Calculated properties

crystal; symmetry; case; method; result
γ-bismuth stannate; -; -; PET-MAD-S 1.6+D3(BJ) (machine-learned potential); atomic volume 14 Å³/atom
La8P3NS3; R-3m; -; PET-OMat-S (machine-learned potential); formation energy -1.7 eV per atom
NiCoRu6Mo4; Cm; +1.5% [001] uniaxial strain; PET-OMAD-S (machine-learned potential); "E_strain 2.247 meV per atom; uniaxial stress (+ tensile, − compressive) 3.720 GPa"
Zn3Sr4Si; Pmm2; -; PET-MAD-S 1.6 (machine-learned potential); formation energy -0.3 eV per atom